Computed values

| Compound | Case | Theory | Frequency at 50% cumulative lattice thermal conductivity for 100 nm grains [1/cm] | Frequency at 90% cumulative lattice thermal conductivity for 100 nm grains [1/cm] |
|---|---|---|---|---|
| palladseite (Pd17Se15) | T = 300 K | DFT (r2SCAN) | 35 | 114 |